Simulation summary

InY3S3Se3 (R3m) was studied in PET-OMAD-S+D3(BJ) (machine-learned potential) (remark: without LO-TO splitting), where its highest-frequency Γ mode without LO–TO splitting equals 292 cm⁻¹.